{"formula": "monoclinic Sn2Cu3Pd4", "sg": "C2/m, no. 12", "case": "-1% biaxial strain in the (100) plane", "xc": "HSE06", "density of states within about 0.2 eV of the Fermi energy [states/eV per atom]": 0.213, "elastic strain energy [meV atom⁻¹]": 2.453, "average in-plane stress (tensile positive) [GPa]": -2.620}
{"formula": "tetragonal Sn2Tl4FeSc2", "sg": "I4/mmm, no. 139", "xc": "PBEsol", "lowest optical-branch frequency at the BZ center (negative for an imaginary mode) [1/cm]": 24.43}